Compound  Space group  System  Theory  Remark  Result
copper (Cu)  Fm-3m  (111) cleavage with Ag replacing Cu atoms at the fracture plane, 4.52 Ag per nm² or 1 per 4 primitive cells of the plane, neutral cell, cut between atomic planes 2.06 Å apart  r2SCAN+rVV10 on r2SCAN geometries  the same calculation in r2SCAN missed its lab check  E_seg per Ag atom (bulk → relaxed cleavage surface, negative values weaken cohesion) -0.55 eV; relative change in relaxed work of separation with respect to the pure crystal -10.8 %
H2F3⁻-induced splitting of Si(OH)3-OSiH3 (SiO2 model cluster) at its Si–O bond under aqueous conditions  -  3 further explicit waters, etchant at 1 mol/L, associative path  r2SCAN-D4/SMD//B3LYP-D4  this method missed its lab check  Δ‡G at 25 °C (greatest increase from the reactants or any preceding local minimum) 49.6 kJ/mol; log10 of the reaction rate per bond in 1/s from the Eyring equation at 25 °C with 1 M etchant 4.1